[r2SCAN+DMFT at 600 K with a fixed double counting, paramagnetic] D03-ordered Fe3Co, double counting: fixed, kelvin: 600: paramagnet's gap by DMFT = 0.0 eV, paramagnet's largest lasting local moment along one axis by DMFT = 2.06 μB, largest instantaneous local moment along one axis by DMFT = 2.47 μB
[r2SCAN+DMFT at 600 K with U = 5.8 eV and a fixed double counting, paramagnetic] Ruddlesden–Popper Sr4V3O10, u: 5.8, double counting: fixed, kelvin: 600: paramagnet's gap by DMFT = 0.0 eV
[r2SCAN+DMFT at 600 K with a fixed double counting, paramagnetic] Fe5GeB2 (I4/mcm), double counting: fixed, kelvin: 600: paramagnet's gap by DMFT = 0.0 eV
[PBEsol+DMFT at 600 K, paramagnetic] iron aluminum selenide Fe2Al2Se5 (P-3m1), double counting: following, kelvin: 600: paramagnet's gap by DMFT = 0.4 eV, paramagnet's largest lasting local moment along one axis by DMFT = 3.78 μB, largest instantaneous local moment along one axis by DMFT = 3.81 μB
[r2SCAN+DMFT at 600 K with a fixed double counting, paramagnetic] manganese ruthenium arsenide MnRuAs (P-62m), double counting: fixed, kelvin: 600: paramagnet's gap by DMFT = 0.0 eV, paramagnet's largest lasting local moment along one axis by DMFT = 3.59 μB, largest instantaneous local moment along one axis by DMFT = 3.74 μB
[r2SCAN+DMFT at 600 K with a fixed double counting, paramagnetic] niobium vanadium telluride Nb3VTe8 (P-6m2), double counting: fixed, kelvin: 600: paramagnet's gap by DMFT = 0.0 eV, mass enhancement by DMFT = 1.41, electronic heat capacity coefficient γ by DMFT, per formula unit = 49.4 mJ/(mol K²), paramagnet's largest lasting local moment along one axis by DMFT = 0.83 μB, largest instantaneous local moment along one axis by DMFT = 1.99 μB
[r2SCAN+DMFT at 600 K with a fixed double counting, paramagnetic] intermetallic CoZn3 (I4/mmm), double counting: fixed, kelvin: 600: paramagnet's gap by DMFT = 0.0 eV
[r2SCAN+DMFT at 600 K with a fixed double counting, paramagnetic] Fe5Al (C2/m), double counting: fixed, kelvin: 600: paramagnet's gap by DMFT = 0.0 eV, paramagnet's largest lasting local moment along one axis by DMFT = 2.00 μB, largest instantaneous local moment along one axis by DMFT = 2.43 μB
[r2SCAN+DMFT at 600 K with a fixed double counting, paramagnetic] cesium iron arsenide CsFe4As2 (R-3m), double counting: fixed, kelvin: 600: paramagnet's gap by DMFT = 0.0 eV, paramagnet's largest lasting local moment along one axis by DMFT = 2.06 μB, largest instantaneous local moment along one axis by DMFT = 2.46 μB
[r2SCAN+DMFT at 600 K, paramagnetic] barium ruthenium oxide Ba3Ru2O7 (I4/mmm), double counting: following, kelvin: 600: paramagnet's gap by DMFT = 0.0 eV
[r2SCAN+DMFT at 600 K with a fixed double counting, paramagnetic] Ni5Pt7 (C2/m), double counting: fixed, kelvin: 600: paramagnet's gap by DMFT = 0.0 eV, paramagnet's largest lasting local moment along one axis by DMFT = 0.37 μB, largest instantaneous local moment along one axis by DMFT = 1.04 μB
[r2SCAN+DMFT at 600 K with a fixed double counting, paramagnetic] B27 iron monoboride, double counting: fixed, kelvin: 600: paramagnet's gap by DMFT = 0.0 eV, paramagnet's largest lasting local moment along one axis by DMFT = 0.79 μB [experiment: FeB (Pnma): band gap 0 eV (a metal, no gap)]
[r2SCAN+DMFT at 600 K with a fixed double counting, paramagnetic] manganese nickel arsenide MnNi6As (P4/mmm), double counting: fixed, kelvin: 600: paramagnet's gap by DMFT = 0.0 eV, paramagnet's largest lasting local moment along one axis by DMFT = 3.42 μB, largest instantaneous local moment along one axis by DMFT = 3.61 μB
[r2SCAN+DMFT at 600 K with a fixed double counting, paramagnetic] V3Si2O8 (Cmce), double counting: fixed, kelvin: 600: paramagnet's gap by DMFT = 0.0 eV, paramagnet's largest lasting local moment along one axis by DMFT = 2.59 μB, largest instantaneous local moment along one axis by DMFT = 2.75 μB
[r2SCAN+DMFT at 600 K with a fixed double counting, paramagnetic] hafnium manganese germanide HfMn6Ge6 (P6/mmm), double counting: fixed, kelvin: 600: paramagnet's gap by DMFT = 0.0 eV
[r2SCAN+DMFT at 600 K with a fixed double counting, paramagnetic] AlB2-type manganese diboride, double counting: fixed, kelvin: 600: paramagnet's gap by DMFT = 0.0 eV, largest instantaneous local moment along one axis by DMFT = 2.38 μB [experiment: MnB2 (P6/mmm): band gap 0 eV (a metal, no gap)]